DFT results

DFT-PBEsol run on Zn3HfRh8 (P3m1) finished: DOS near E_F (about ±0.4 eV) = 0.718 states/eV per atom
SevenNet-0 (machine-learned potential) run on Zn5Ir6Al (Immm), uniaxially strained by -1% along [100] finished: mean atomic volume = 13.9 Å^3/atom
DFT-PBEsol run on Mg3Al2SiO8 (Cm), +1% (010) biaxial strain finished: effective mass of electrons = 0.35 m_e
PET-OMat-S (machine-learned potential) run on MoRuCo4 (F-43m) finished: enthalpy of formation = 0.06 eV atom⁻¹